Calculated properties

compound, system, functional, remark, result
the second transition state in the aqueous cleavage of the Si-Si bond of Si(SiH3)3-SiH3 (a cluster model of silicon) by acid hydrolysis with H3O⁺, "3 further explicit waters, etchant at 1 mol/L, dissociative path; at this point: Si-O forms and H transfer", ωB97M-V/SMD//B3LYP-D4, -, Wiberg index of the scissile Si–Si bond to the leaving group 0.14; intrinsic atomic orbital (IAO) charge on the Si center 0.27 e; IAO charge on the leaving Si 0.78 e; Wiberg index of the developing Si···O bond 0.15
bare monoclinic HfO2(-111), "reaction TiCl3* → TiCl2* + Cl* (further dissociation; following TiCl4 → TiCl3* + Cl*; the grafted Ti is bonded to two O of the surface), 1.31 nm² cell", r2SCAN+rVV10, -, change in activation barrier due to zero-point energy -0.01 eV; difference in zero-point energy between products and reactants (products minus reactants) 0.00 eV
"chlorinated α-Al2O3(0001), with 5.1 terminal Cl and 5.1 bridging OH per nm²", "reaction O-H* + WF6 → O-WF5* + HF (first ligand exchange), 1.37 nm² cell", rev-vdW-DF2//r2SCAN+rVV10, not checked against measurements; includes a rearrangement of the surface, E(pre-reaction complex) − E(surface) − E(gas-phase reactant) -0.31 eV
"loss of one H atom from adsorbed CH3CHCHCH2 to the Ir(100) surface, leaving CH2CHCHCH2* and H*", -, harmonic transition-state theory on r2SCAN+rVV10//rev-vdW-DF2, the same calculation in rev-vdW-DF2 missed its lab check on barriers, "log10(k_1/s⁻¹), forward step, T = 200 °C 10.0; log10(k_1/s⁻¹), forward step, T = 300 °C 10.4; log10(k_1/s⁻¹), forward step, T = 400 °C 10.7; log10 k_b (s⁻¹ per site, unit coverages) at 300 °C 3.4"
grain-boundary diffusion of interstitial H along the Σ3 (112)[1-10] STGB of CsCl-type RuAl, -, DFT-PBEsol, not checked against measurements, "barrier height for diffusive migration along [1-10] 0.53 eV; barrier height for diffusive migration along [11-1] 0.58 eV; excess migration barrier over bulk for the easiest direction 0.34 eV; migration barrier in the easiest direction minus the bulk's, plus the segregation energy -0.01 eV"
silylation channel of the gas-phase NiCl2 + Si2Cl6 reaction leading to Ni(SiCl3)Cl + SiCl4, -, PBE0-D3(BJ)//ωB97X-D3(BJ), not checked against measurements; an atom bridges the metal and another atom in the product, 298 K reaction enthalpy 20.2 kJ/mol
t-HfO2:Ho (P42/nmc) with 18.8% Ho on the cation sublattice and 4.69% charge-compensating V_O on the O sublattice, "zero pressure, one Hf26Ho6O61 SQS", DFT-r2SCAN, "not checked against measurements; the tetragonal cell is distorted, and is tetragonal only on average; nearer to cubic than to tetragonal", pseudocubic short-axis length 5.120 angstrom; intermediate pseudo-cubic cell parameter 5.128 angstrom; longest edge of the pseudocubic cell 5.156 angstrom
a-In-Zn-O (cation ratio In:Zn = 1:5), "O atom (neighbours Zn at 2.07 Å (which has 3 O), Zn at 2.11 Å (5 O), Zn at 2.11 Å (4 O), Zn at 2.14 Å (4 O), In at 2.24 Å (6 O); 2.58 Å from the defect) at an O vacancy (charge 0; the missing O was bonded to 4 Zn; nearest metals Zn at 1.7 Å, Zn at 1.7 Å, Zn at 1.8 Å, Zn at 2.4 Å and Zn at 3.2 Å)", HSE06 ΔSCF on r2SCAN geometries, not checked against measurements; a learned potential made the glass, O 1s core-level binding energy shift relative to the O average in the defect-free film -0.18 eV